Calculated properties

[r2SCAN-D4/SMD//B3LYP-D4] W–O bond cleavage in WO2(OH)-OWO2OH (a cluster model of WO3) by HCl in aqueous solution, pathway with the new ligand coordinating to the metal first, 3 additional explicit waters, preformed etchant complex at 1 mol/L (remark: this method missed its lab check; the change with temperature is unreliable; the metal has fewer neighbors than in many solids, so may react far more easily than its film; the metal may hold too few waters; ωB97M-V's barriers on metals are below measured ones; forms with a further bridge, which can be much lower, were left out): lg(k/s⁻¹) per bond from Eyring theory at 80 °C and c(preassociated etchant) = 1 mol/L = 5.8